formula; case; method; remark; result
wurtzite aluminum nitride; complex of a S-for-N substitution and a vacancy on the Al sublattice (S_{N}–V_{Al}), charge -2, atom: N with 3 Al at 1.78 to 1.80 Å, 2.1 Å from the defect; HSE06 ΔSCF on r2SCAN geometries; such values missed their lab check; binding-energy shift of the N 1s photoemission peak from its position in the defect-free material -2.69 eV
OH-terminated amorphous SiO₂ (4.1 OH nm⁻²); "etch step (*O)2SiF2 + NH3(g) → (*O)SiF2(NH2) + *OH (NH3 breaking the Si-O back bond; once the site has reacted with 1 HF), Si site with initial bond lengths Si-F 1.57, 1.58 Å and Si-O 1.59, 1.61 Å, breaking the 1.59 Å bond, 1.45 nm² cell"; r2SCAN+rVV10; "not checked against measurements; one patch of a glass that a learned potential made; one site of one small amorphous model; the surface is metastable, as it has a lower form"; adsorption energy E_ads before reaction (negative = exothermic) -0.82 eV